Calculations on ordered Sn$_{0.5}$Ge$_{0.5}$Te [R3m, rhombohedral] with r2SCAN+SOC (remark: The undoped crystal's own electrons and holes change the coefficient by 10 μV/K or more up to 10¹⁹ per cm³ at 300 K, up to 10²⁰ at 600 K and up to 10²⁰ at 900 K, and the second set's often at heavier doping and lower temperature too. Those values, of which some even have their sign reversed, hang on the overlap, and on giving electrons and holes the same relaxation time. r2SCAN can close a real gap. HSE06 gives these bands a gap of 0.05 eV) yield a S$_{undoped}$(300 K) with DOS scattering of 28 uV/K, a S$_{undoped}$(600 K) with DOS scattering of 24 uV/K and a S$_{undoped}$(900 K) with DOS scattering of 12 uV/K.